Calculated properties

We ran vdW-DF2 on dicobalt hexacarbonyl tert-butylacetylene adsorbed on bare RuAl(110) (adsorbed as the whole molecule, 1.00 per square nanometre) (remark: partly dissociated, with a bond stretched by over 18%; at best metastable, as a reacted form is lower in r2SCAN+rVV10) and found that its shortest bond length between an C atom of the adsorbate and an Ru atom of the surface is 2.00 Å.

We ran rev-vdW-DF2 on CH2OH adsorbed on Ru(10-15) with a precoverage of 5.9 C2H5 nm⁻² (slab cell with a surface area of 1.35 nm²) (remark: the layer rearranges into a higher form than its reference, and a lower one may exist; the layer has a lower arrangement that the search missed; the search may have missed a lower arrangement of the layer) and found that its closest C(ads)–Ru(surf) contact is 2.11 Å, its closest O(ads)–Ru(surf) contact is 2.38 Å, its d(C–H) in the adsorbate is 1.10 Å, its d(C–O) in the adsorbate is 1.45 Å and its d(O–H) in the adsorbate is 1.01 Å.